A Ru-for-vanadium substitution in kagome-staircase nickel orthovanadate (1 in 4) was studied in DFT-PBEsol (remark: doubtful), where its substitution energy equals 5.8 eV.
Within vdW-DF-cx, an In-for-Zn substitution (site 1 of 2) in CrZn<sub>6</sub> (I4/mmm) (1 in 24) (remark: doubtful: it includes the strain energy of another functional's geometry) is found to have a substitution energy of 0.1 eV.
Within MACE-MPA-0 (machine-learned potential), an As-for-O substitution (site 2 of 3) in double perovskite calcium orthotellurate (1 in 24) is found to have a substitution energy of 6.3 eV.
A Cu-for-Ni substitution in marcasite-type nickel diselenide (Pnnm) (1 in 8) was studied in DFT-r2SCAN, where its substitution energy equals 0.4 eV.
A Cu-for-Au substitution in PdAuSn (I4mm) (1 in 9) was studied in PET-OMat-S (machine-learned potential), where its substitution energy equals 0.2 eV.
Within PET-OMat-S (machine-learned potential), In substituting for Be in Be2Zn2STe3 (P-4m2) (1 in 8) is found to have a substitution energy of 0.9 eV.
A Ga-for-Pb substitution (site 1 of 5) in Pb<sub>5</sub>Sn<sub>2</sub>S<sub>5</sub>Se<sub>2</sub> (Cm) (1 in 15) was studied in DFT (LDA) (remark: doubtful: it includes the strain energy of another functional's geometry), where its substitution energy equals 0.7 eV.
A Sn-for-Al substitution (site 2 of 2) in ScAl<sub>2</sub>GaO<sub>6</sub> (R3) (1 in 8) was studied in revTPSS (remark: doubtful: it includes the strain energy of another functional's geometry), where its substitution energy equals 5.5 eV.
Within DFT-HSE06, a Na-for-Zr substitution in ZrIr<sub>5</sub>P (P4/mmm) (1 in 4) is found to have a substitution energy of 6.5 eV.
Within OFR2, a substitutional Ta impurity in fcc iridium (1 in 27) (remark: doubtful: it includes the strain energy of another functional's geometry) is found to have a substitution energy of -2.5 eV.
A Zr-for-Ti substitution (next to 6 N) in Ti<sub>5</sub>Al<sub>2</sub>CN<sub>2</sub> (R-3m) (1 in 20) was studied in DFT-HSE06 (remark: doubtful: it includes the strain energy of another functional's geometry), where its substitution energy equals 0.4 eV.
Within DFT-r2SCAN, a Sb substitutional on Zn (Sb_Zn) in Ag2ZnGeS4 (Pmn21) (1 out of 4) is found to have a substitution energy of 2.9 eV.
An Ag-for-Cd substitution in Mg<sub>2</sub>CdZnS<sub>4</sub> (I-42m) (1 in 5) was studied in DFT-PBEsol, where its substitution energy equals 2.1 eV.
Within SOGGA, a C-for-O substitution in La<sub>6</sub>Sn<sub>2</sub>NO (Fm-3m) (1 in 4) (remark: doubtful: it includes the strain energy of another functional's geometry) is found to have a substitution energy of 6.0 eV.
An Au-for-Pd substitution (next to 8 Pd and 4 W) in WPd<sub>7</sub> (I4/mmm) (1 in 28) was studied in PET-MAD-S 1.6 (machine-learned potential), where its substitution energy equals 0.8 eV.
A Li-for-Ir substitution in L10 NbIr (1 in 16) was studied in r2SCAN+SOC (remark: doubtful: it includes the strain energy of another functional's geometry), where its substitution energy equals 1.6 eV.
A N-for-C substitution (4-fold site) in GeSi<sub>3</sub>C<sub>3</sub>Sn (Amm2) (1 in 12) was studied in r2SCAN+D3(BJ)-ATM, where its substitution energy equals -1.5 eV.
A Ge-for-Al substitution (6-fold site) in Ti<sub>6</sub>Al<sub>7</sub> (R-3m) (1 in 28) was studied in DFT-r2SCAN, where its substitution energy equals 0.3 eV.
Within r2SCAN+rVV10, a Sb-for-Ge substitution (site 6 of 8) in Ge<sub>8</sub>SSe<sub>5</sub>Te<sub>2</sub> (Pm) (1 in 16) is found to have a substitution energy of 0.7 eV.
A Ce-for-Ta substitution in tantalum pentoxide (Ta<sub>2</sub>O<sub>5</sub>) (Cmmm) (1 in 12) was studied in SevenNet-l3i5 (machine-learned potential), where its substitution energy equals 0.9 eV.
A Si-for-Sb substitution in stibioclaudetite (SbAsO<sub>3</sub>) (P2<sub>1</sub>/c) (1 in 8) was studied in r2SCAN+D3(BJ), where its substitution energy equals -0.9 eV.
A Ti-for-Sc substitution in ScTaCr<sub>4</sub> (F-43m) (1 in 4) was studied in DFT-r2SCAN, where its substitution energy equals -0.8 eV.
A Zn-for-Ag substitution in chalcopyrite silver aluminum telluride (1 in 8) was studied in DFT-PBEsol, where its substitution energy equals 0.8 eV.
W substituting for Y in AlB2-type YB2 (P6/mmm) (1 in 18) was studied in DFT-HSE06 (remark: doubtful: it includes the strain energy of another functional's geometry), where its substitution energy equals 0.5 eV.